{"formula": "Bi2 Ge1 Te4", "sg": "R3m", "xc": "LDA", "C33 [GPa]": 49.29, "C44 [GPa]": 11.83, "Hill-averaged Poisson ratio": 0.295}
{"formula": "Hg1 In2 Se3 Te1", "sg": "Cm", "xc": "r²SCAN+D3(BJ)", "remark": "doubtful", "harmonic average of the effective mass of holes over crystal directions [m_e]": 0.261}
{"formula": "Ba1 H3 Sc3 Sn3 Sr2", "sg": "R32", "xc": "r2SCAN", "cell volume per atom [Å^3/atom]": 24.3}
{"formula": "C2 Ge2 Nb3 Ti1", "sg": "P3m1", "xc": "PET-OMat-S (machine-learned potential)", "C44 [GPa]": 144.8, "Hill-averaged Poisson ratio": 0.258, "speed of sound (longitudinal, polycrystalline) [km/s]": 6.728, "aggregate shear-wave velocity VS [km/s]": 3.841, "θD from the mean sound velocity [K]": 524.0}